Computed values

TiSn3S7Se [R3m], under uniaxial strain of +2% in the [0001] direction by DFT (r2SCAN) => mean electron effective mass 0.57 electron masses
Ba3Ti2O7 [Imm2], -1% biaxial strain parallel to (010) by DFT (r2SCAN) => volume 14.2 Å³ per atom
Mg2ScAl [I4/mmm] by PET-OMat-S (machine-learned potential) => volume 21.0 Å³ per atom
CoPdNiSi6 [P3m1] by vdW-DF-cx (remark: doubtful: it includes the strain energy of another functional's geometry) => formation energy -0.35 eV per atom
Cd6SnSiNF [F-43m] by r2SCAN+SOC => volume 20.1 Å³ per atom
Zr3NbTi2Ge4 [Amm2], +1.6% biaxial strain parallel to (100) by PET-MAD-S 1.6 (machine-learned potential) => energy relative to the unstrained cell 6.623 meV/atom, mean in-plane stress, positive in tension 3.580 GPa
MoIrRh3Ni3 [P-4m2] by DFT (r2SCAN) => elastic constant C33 394.4 GPa, elastic constant C44 135.6 GPa, Poisson's ratio (Hill average) 0.325, longitudinal speed of sound in a polycrystal 5.775 km/s, transverse speed of sound in a polycrystal 2.940 km/s, elastic Debye temperature 418.8 K
C2H2N2S [Pnma], P = 8 GPa by HSE06+D3(BJ) => calculated smallest direct gap 2.906 eV
C18H8N4O2 [C2/m] by HSE06+D3 => mean electron effective mass 1.38 electron masses
NiWO4 [P2/c] by mBEEF => net magnetic moment 0.33 μB per atom
BeSnGe2As4 [I-42m] by DFT (PBEsol) => formation energy 0.05 eV per atom
ordered Ta2.5Nb2.5Mn [Pmmm] by DFT (PBEsol) => formation energy -0.02 eV per atom